crystal  symmetry  functional  surface formation energy [J m-2]
thallium gallium telluride(301) surface  I4/mcm, tetragonal  r²SCAN  0.2